Calculated properties

When the band of the antisymmetric deformation of CH3 bonded to Si (4 modes per cell) at the reacting site after the step O-H* + SiMe3(NEt2) → O-SiMe2(NEt2)* + CH4 on OH-terminated α-cristobalite SiO2(101) with 4.9 single Si-OH groups per nm² (1.6 nm² cell) is calculated with rev-vdW-DF2 (remark: not checked against measurements; the product may have lower forms), the infrared intensity (per cell, field normal to the surface) is 6.4 km/mol.